Task: estimate the r²SCAN result for SnRb₃F₇ [Cm, monoclinic].
Answer: E_form -2.93 eV atom⁻¹

Q: What does HSE06 give for Li6BeZrF12 [I41/amd]?
A: The optical dielectric constant is 2.04, the index of refraction (n) is 1.43, the birefringence magnitude is 0.005, the R (below E_g) is 0.031 and the electronic polarizability is 12.1 Å³ per formula unit.